Within r2SCAN meta-GGA, Si$_{5}$C$_{2}$Ge$_{3}$ (space group Cm, monoclinic) is found to have a DOS near E$_{F}$ (about ±0.4 eV) of 0.115 states/eV per atom. hcp magnesium metal was studied in r2SCAN+rVV10 (remark: doubtful), where its DOS near E$_{F}$ (about ±0.4 eV) equals 0.332 states/eV per atom. A Mo substitutional on Ti (MoTi) (site 1 of 2) in HfTi$_{2}$NbN$_{4}$ (space group P3m1, trigonal) (substitution level 1/8) was studied in DFT (PBE), where its DOS near E$_{F}$ (about ±0.4 eV) equals 0.422 states/eV per atom. Within DFT (PBE), a neutral W antisite on the Ti site (WTi) in TiW$_{2}$B$_{6}$ (space group R$\bar{3}$m, rhombohedral) (calculated in a cell of 36 atoms) (remark: doubtful: the cell isn't fully relaxed) is found to have a DOS near E$_{F}$ (about ±0.4 eV) of 0.405 states/eV per atom. A Cu substitutional on Ni (CuNi) in D019 ZrNi$_{3}$ (space group P6$_{3}$/mmc, hexagonal) (substitution level 1/18) was studied in DFT (PBEsol), where its DOS near E$_{F}$ (about ±0.4 eV) equals 0.365 states/eV per atom. A neutral Cd antisite on the Fe site (CdFe) in CdFeO$_{2}$ (space group R$\bar{3}$m, rhombohedral) (calculated in a cell of 28 atoms) was studied in DFT (PBE), where its DOS near E$_{F}$ (about ±0.4 eV) equals 0.320 states/eV per atom, its degree of spin polarisation around E$_{F}$ equals -75.86 %, its total spin magnetic moment of the cell equals 24.84 Bohr magnetons and its largest atomic spin magnetic moment equals 3.656 Bohr magnetons. A neutral Si vacancy defect (VSi) (next to 2 Ge, 3 Si and 5 W) in W$_{3}$Ge$_{2}$Si$_{4}$ (space group Fmm2, orthorhombic) (calculated in a cell of 27 atoms) was studied in DFT (PBEsol), where its DOS near E$_{F}$ (about ±0.4 eV) equals 0.340 states/eV per atom. Within optB88-vdW, L12 MnNi$_{3}$ is found to have a DOS near E$_{F}$ (about ±0.4 eV) of 1.020 states/eV per atom, a degree of spin polarisation around E$_{F}$ of 15.48 % and a largest atomic spin magnetic moment of 3.105 Bohr magnetons. Measurements on it find an ordered moment of 3.15 μB (for Mn, atomically ordered alloy, approximate value).